Simulation summary

| crystal | space group | functional | average electron effective mass [m₀] |
|---|---|---|---|
| PbMgSSe | P-6m2, No. 187 | rev-vdW-DF2 | 0.40 |